crystal & space group & case & method & remark & result \\
\hline
NiSO & R3m & sheet, 1 layer & rSCAN & doubtful & E$_{vac}$ − E$_{VBM}$ 5.91 eV \\
titanium molybdenum nitride (TiMoN$_{2}$) & P6$_{3}$/mmc & W incorporated on the Mo sublattice (WMo), 1 out of 8 & optB88-vdW & doubtful: it includes the strain energy of another functional's geometry & ΔE$_{sub}$ 0.27 eV \\
iron platinum silicide (FePtSi$_{2}$) & P2$_{1}$ & (001)-oriented surface, film 4.7 angstroms in thickness & DFT (PBEsol) & doubtful & specific surface energy 1.29 J/m^2 \\
Pd-Ni compound PdNi & - & (110) surface slab, approximately 9 Å thick, {100} in cubic notation, with ruthenium replacing the outermost palladium & r2SCAN meta-GGA & - & work function Φ 4.90 eV \\